DFT results

We ran DFT (LDA) on Y4Au3Cd (space group P4/mmm) (lattice fixed to that of Y4Au3Zn) and found that its near-Fermi-level density of states (DOS, window half-width ≈ 0.2 eV) is 0.697 states/eV per atom.
We ran BEEF-vdW on RuPt2 (space group P-3m1) and found that its near-Fermi-level density of states (DOS, window half-width ≈ 0.2 eV) is 1.407 states/eV per atom, its ⟨vF⟩ is 3.845 10⁵ m/s, its polarization-averaged intraband plasma energy is 7.019 eV, its intraband plasma frequency ωp (E ∥ ab) is 7.423 eV, its unscreened plasma frequency along c is 6.133 eV and its (ρλ)_avg over directions is 5.139 10⁻¹⁶ Ω m².
When In3GaBi4 (space group I-42m) is calculated with DFT-r2SCAN, the near-Fermi-level density of states (DOS, window half-width ≈ 0.2 eV) is 0.050 states/eV per atom.
When GaAs (space group P63/mmc) is calculated with WC, the near-Fermi-level density of states (DOS, window half-width ≈ 0.2 eV) is 0.433 states/eV per atom and the ⟨vF⟩ is 8.077 10⁵ m/s.
We ran optB88-vdW on TaRhNiCu (space group I-4m2) and found that its near-Fermi-level density of states (DOS, window half-width ≈ 0.2 eV) is 0.470 states/eV per atom and its ⟨vF⟩ is 4.567 10⁵ m/s.
We ran rev-vdW-DF2 on HfIrCu (space group Cmcm) (-2.25% biaxial strain in the (010) plane) and found that its near-Fermi-level density of states (DOS, window half-width ≈ 0.2 eV) is 0.505 states/eV per atom, its strain energy is 14.21 meV per atom and its direction-averaged in-plane stress σip (positive for tension) is -6.470 GPa.
We ran DFT-HSE06 on Ni4TeS3 (space group Pm) and found that its near-Fermi-level density of states (DOS, window half-width ≈ 0.2 eV) is 0.493 states/eV per atom.
When MgSn2HgTe4 (space group P2/m) is calculated with TASK, the near-Fermi-level density of states (DOS, window half-width ≈ 0.2 eV) is 0.270 states/eV per atom.